Sn–La pair (neutral atoms, isolated), ΔE = E_pair − ΣE_atom, lowest electronic state identified by scalar-relativistic ωB97M-V (remark: not checked against measurements) → potential energy of interaction with the atoms 0.8 Å apart 760.8 eV, potential energy of interaction with the atoms 0.9 Å apart 481.9 eV, potential energy of interaction with the atoms 1 Å apart 309.0 eV, potential energy of interaction with the atoms 1.1 Å apart 203.5 eV, potential energy of interaction with the atoms 1.2 Å apart 137.9 eV, potential energy of interaction with the atoms 1.3 Å apart 95.37 eV
gas-phase formation of Ti(HCOO)I3 and HI from TiI4 and HCOOH by protonolysis by PBE0-D3(BJ)//ωB97X-D3(BJ) (remark: the same calculation in ωB97M-V missed its lab check on transition metals' reaction enthalpies) → heat of reaction ΔH at 298 K 23.6 kJ mol⁻¹
gas-phase reaction BMe2(NHEt) → BMe2 + NHEt by a collision-limit estimate on r2SCAN-D4//PBE0-D3(BJ) (remark: not checked against measurements) → log10 of the upper limit to the high-pressure-limit rate constant (s⁻¹) at 200 °C -36.3, log10 of the upper limit to the high-pressure-limit rate constant (s⁻¹) at 300 °C -26.5, log10 of the upper limit to the high-pressure-limit rate constant (s⁻¹) at 400 °C -19.6
Ti-doped polar orthorhombic Hf0.5Zr0.5O2 (Pca2₁) with Ti on 6.25% of cation sites, epitaxial constraint: polar phase (001), biaxial strain +3%, orientation of lowest energy for this phase, 1 SQS, Hf15Zr15Ti2O64 by r2SCAN meta-GGA (remark: not checked against measurements) → shortest edge length of the pseudo-cubic unit cell 4.971 Å, second-longest pseudocubic lattice parameter 5.181 Å, maximum pseudocubic lattice parameter 5.423 Å